| compound | system | functional | mean Ca–Cl bond distance [Å] | Ca–water bond distance (avg.) [Å] | hydrogen-bond number NHB (donor: solute, acceptor: outer waters) | number of solute–outer water hydrogen bonds with the solute as acceptor |
|---|---|---|---|---|---|---|
| aqueous-phase [CaCl(H2O)6]+ | singlet complex with a pentagonal-bipyramidal structure | B3LYP-D4/C-PCM with 12 explicit outer waters | 2.767 | 2.473 | 11 | 7 |